Calculated properties

Q: What does PBEsol give for TiNb2Sn (F-43m)?
A: The volume per atom is 18 Å³/atom.